Computed values

- low-density amorphous InGaZnO4 (5.24 g/cm³), O atom (bonded to 1 In, 1 Ga and 1 Zn at 1.87 to 2.07 Å), defect-free quenched configuration #1: r2SCAN with semicore states (remark: such values missed their lab check; a learned potential made the glass; the sign means little, as η is near 1) ¹⁷O quadrupole coupling C_Q (eQV_zz/h) -4.39 MHz